First-principles data

At the r2SCAN+rVV10 level, RbLiMn2As2 (P4/nmm) shows a heat of formation of -0.7 eV atom⁻¹.
According to r2SCAN+U, RbCrF5 (P4/m) has a calculated VBM–CBM gap of 1.6 eV.
At the r2SCAN+rVV10 level, NbAgK2S4 (Fddd, No. 70) shows a heat of formation of -1.2 eV atom⁻¹.
At the r2SCAN+D3 level, Ca(OH)2·H2O (Pm, No. 6) shows a K_0 of 49 GPa, a modulus of rigidity of 24 GPa and an E-modulus of 63 GPa.